DFT results

Q: What does r2SCAN meta-GGA give for Sc2ZrNiCu2Ga3 (Amm2)?
A: The N_3d(EF) of Sc in states/(eV·Sc atom) is 0.62, the N_4d(EF) of Zr in states/(eV·Zr atom) is 0.92, the N_3d(EF) of Ni in states/(eV·Ni atom) is 0.29, the N_3d(EF) of Cu in states/(eV·Cu atom) is 0.11, the N_4s(EF) of Ga in states/(eV·Ga atom) is 0.015 and the N_4p(EF) of Ga in states/(eV·Ga atom) is 0.27.

Task: estimate the r2SCAN+U result for CrSbO5 (C2/c, No. 15).
Answer: band gap pressure coefficient 9.6 meV/GPa, computed V(dE_g/dV) -0.61 eV, computed change in the smallest direct energy gap per unit volumetric strain -0.53 eV, logarithmic volume derivative of the magnetic moment 0.09 and hydrostatic bulk modulus 62.9 GPa

Q: What does GW (G0W0 from r2SCAN) give for Na4HgP2 (R-3m, No. 166)?
A: The computed direct band gap is 2.32 eV, the quasiparticle weight at the valence band maximum is 0.73, the quasiparticle renormalization factor Z at the CBM is 0.78, the computed Eg^SOC is 2.06 eV and the computed minimum direct band gap with spin-orbit coupling is 2.30 eV.

Q: What does HSE06 hybrid DFT give for C15H7FO2 (P-1, No. 2)?
A: The computed band gap is 2.77 eV.

Q: What does r2SCAN meta-GGA give for Nb2AuC (R3m, No. 160)?
A: The real permittivity ε′ at 633 nm is -0.21 and the imaginary permittivity ε″ at 633 nm is 21.

Task: estimate the HSE06 hybrid DFT result for Cs3PrPm2S6 (C2/m, No. 12) (remark: 4f levels left out).
Answer: computed band gap 3.00 eV

Task: estimate the r2SCAN meta-GGA result for V6Zn7 (R-3m, No. 166).
Answer: V 3d electron count per atom (filled states) 4.1, vanadium 3d band centre (filled states only, Fermi level at zero) -1.40 eV, Zn 3d electron count per atom (filled states) 9.9 and zinc 3d band centre (filled states only, Fermi level at zero) -7.51 eV

Q: What does r2SCAN meta-GGA give for Ni2VAl (P4/mmm)?
A: The C11 is 325 GPa, the C12 is 79.4 GPa, the C13 is 150 GPa, the C33 is 264 GPa, the C44 is 139 GPa and the C66 is 87.7 GPa.

Q: What does r2SCAN+rVV10 give for La4NiSe3 (P2/c)?
A: The g(EF) is 0.50 per eV per atom.

Task: estimate the r2SCAN meta-GGA result for DyPdSn (Pnma, No. 62).
Answer: ⟨V_Bader⟩(Dy) 17.4 Å^3, ⟨V_Bader⟩(Pd) 23.6 Å^3 and ⟨V_Bader⟩(Sn) 24.6 Å^3

Q: What does r2SCAN meta-GGA give for Sc4SnGeC2 (P-6m2, No. 187)?
A: The Sc 3d electron count per atom (filled states) is 1.7, the Sn 5s electron count per atom (filled states) is 1.5, the tin 5s band centre (filled states only, Fermi level at zero) is -7.05 eV, the Sn 5p electron count per atom (filled states) is 2.9, the Ge 4s electron count per atom (filled states) is 1.6 and the germanium 4s band centre (filled states only, Fermi level at zero) is -8.05 eV.

Task: estimate the r2SCAN+rVV10 result for NH4B6PO10(OH)4·H2O (P-1, No. 2).
Answer: ⟨V_Bader⟩(N) 15.4 Å^3, ⟨V_Bader⟩(H) 2.1 Å^3, ⟨V_Bader⟩(B) 1.4 Å^3, ⟨V_Bader⟩(P) 2.6 Å^3 and ⟨V_Bader⟩(O) 16.5 Å^3

Task: estimate the r2SCAN meta-GGA result for Ca20Ge9Si3O44 (P1, No. 1).
Answer: E_f -2.87 eV/atom

Q: What does r2SCAN meta-GGA give for Sr5Ag2In (I4/mcm, No. 140)?
A: The In atomic magnetic moment μ(In) is -0.06 Bohr magnetons.

Q: What does r2SCAN meta-GGA give for NaSrFeH6 (F-43m)?
A: The average QTAIM charge of Na is 0.86 e, the average QTAIM charge of Sr is 1.53 e, the average QTAIM charge of Fe is 0.62 e and the average QTAIM charge of H is -0.50 e.

Task: estimate the r2SCAN meta-GGA result for CdGeN2 (Pna21, No. 33).
Answer: effective electron mass in the c direction 0.16 m0, electron effective mass along the b axis 0.16 m0 and electron effective mass me* along the a direction 0.17 m0